| Crystal | System | Functional | Interatomic distance d_Si–N from the defect Si, averaged over 2 adjacent N atoms [Å] | net integrated spin magnetization [μB] |
|---|---|---|---|---|
| AlN | Ca_{Al}-Si_{Al}, charge 0, C1 symmetry | r²SCAN | 1.743 | 0 |